Computed values

At the LDA level, Ba₃Al₂Si₂ (barium aluminum silicide) [Immm] shows an average DOS within approximately ±0.2 eV of the Fermi level of 0.543 states/eV per atom. At the AM05 level, rock-salt VC [Fm-3m] shows an average DOS within approximately ±0.2 eV of the Fermi level of 0.537 states/eV per atom, a Fermi-surface average of v_F of 4.878 10⁵ m/s, a Hill-averaged shear modulus G_H of 224.7 GPa, a VRH Young's modulus of 548.4 GPa, an elastic stiffness coefficient c11 of 696.1 GPa and an elastic stiffness coefficient c12 of 141.8 GPa. Experiment gives it a shear modulus of 157 GPa (298 K) and a Young's modulus of 434 GPa (B1).